Computed values

## first Si-N hydrolysis intermediate (silicon nitride cluster model Si(NHSiH3)F2-NHSiH3, H3PO4-assisted, aqueous), 3 further explicit waters, etchant at 1 mol/L, associative path; at this point: adduct
ωB97M-V/SMD//B3LYP-D4 results
Wiberg bond index (WBI) for the Si-N bond to the departing group: 0.74
IAO-derived charge of the silicon center: 1.86 e
IAO atomic charge on the departing N atom: -1.17 e
Si-O WBO (newly formed bond): 0.45

## fourth transition state in the aqueous cleavage of the Si-N bond of Si(NH2)3-NHSiH3 (a cluster model of silicon nitride) by water (helped by ethylenediamine), 3 further explicit waters, etchant at 1 mol/L, associative path; at this point: H transfer
ωB97M-V/SMD//B3LYP-D4 results
Wiberg bond index (WBI) for the Si-N bond to the departing group: 0.50
IAO-derived charge of the silicon center: 1.70 e
IAO atomic charge on the departing N atom: -1.05 e

## fourth transition state in the aqueous cleavage of the Si-N bond of SiH(NH2)2-NHSiH3 (a cluster model of hydrogen-rich nitride or polysilazane) by H3PO4, 3 further explicit waters, etchant at 1 mol/L, associative path; at this point: H transfer
ωB97M-V/SMD//B3LYP-D4 results
Wiberg bond index (WBI) for the Si-N bond to the departing group: 0.57
IAO-derived charge of the silicon center: 1.49 e
IAO atomic charge on the departing N atom: -1.10 e

## second transition state in the aqueous cleavage of the Si-N bond of SiH2(NH2)-NHSiH3 (a cluster model of hydrogen-rich nitride or polysilazane) by OH⁻, 3 further explicit waters, etchant at 1 mol/L, associative path; at this point: Si-N breaks and 2 H transfers
ωB97M-V/SMD//B3LYP-D4 results
Wiberg bond index (WBI) for the Si-N bond to the departing group: 0.41
IAO-derived charge of the silicon center: 1.27 e
IAO atomic charge on the departing N atom: -1.08 e

## second intermediate in the aqueous cleavage of the Si-N bond of Si(NH2)2F-NHSiH3 (a cluster model of silicon nitride) by water (helped by H2PO4⁻), 3 further explicit waters, etchant at 1 mol/L, associative path; at this point: adduct
ωB97M-V/SMD//B3LYP-D4 results
Wiberg bond index (WBI) for the Si-N bond to the departing group: 0.80
IAO-derived charge of the silicon center: 1.82 e
IAO atomic charge on the departing N atom: -1.18 e
Si-O WBO (newly formed bond): 0.45

## the sixth transition state in the aqueous cleavage of the Si-N bond of Si(NHSiH3)2F-NHSiH3 (a cluster model of silicon nitride) by HF with HCl, 3 further explicit waters, etchant at 1 mol/L, its parts already together, associative path; at this point: Si-N breaks
ωB97M-V/SMD//B3LYP-D4 results
Wiberg bond index (WBI) for the Si-N bond to the departing group: 0.06
IAO-derived charge of the silicon center: 1.91 e
IAO atomic charge on the departing N atom: -1.03 e

## first transition state in the aqueous cleavage of the Si-N bond of Si(NH2)2-NH in the ring Si(NH2)2NH(SiH2NH) (a cluster model of silicon nitride) by H3PO4, 3 further explicit waters, etchant at 1 mol/L, associative path; at this point: Si-O forms
ωB97M-V/SMD//B3LYP-D4 results
Wiberg bond index (WBI) for the Si-N bond to the departing group: 0.77
IAO-derived charge of the silicon center: 1.73 e
IAO atomic charge on the departing N atom: -1.20 e
WBI of the forming Si–O bond: 0.13

## second intermediate in the aqueous cleavage of the Si-N bond of Si(CH3)(NH2)2-NHSiH3 (a cluster model of SiCN) by water (helped by H3PO4), 3 further explicit waters, etchant at 1 mol/L, associative path; at this point: adduct
ωB97M-V/SMD//B3LYP-D4 results
Wiberg bond index (WBI) for the Si-N bond to the departing group: 0.75
IAO-derived charge of the silicon center: 1.67 e
IAO atomic charge on the departing N atom: -1.16 e
Si-O WBO (newly formed bond): 0.73